Simulation summary

| Compound | System | Method | Remark | C_Q(¹¹⁵In) [MHz] |
|---|---|---|---|---|
| amorphous InGaZnO4 of low density (5.53 g/cm³) | In atom (bonded to 6 O at 2.11 to 2.40 Å), defect-free, quenched sample 4 | HSE06 on r2SCAN geometries | such values missed their lab check, which had only other elements; a learned potential made the glass | 230 |